1. oxygen vacancy (V_O) close to the interface of ZnO(11-20) with amorphous Al2O3, 4.2 Å into the amorphous Al2O3 from interface 1, at a site bonded to 3 Al: HSE06 (remark: one site in one model; one charge is only metastable; a lower structure may be missing; this method missed its lab check; includes rebonding) defect level above the ZnO VBM for a change of charge from +1 to +2 with atoms frozen in the initial-state geometry 1.82 eV, reorganisation energy released in charge state +2 after vertical charge transition from +1 3.36 eV, mass-weighted displacement ΔQ between charge states +2 and +1 6.9 amu^½ Å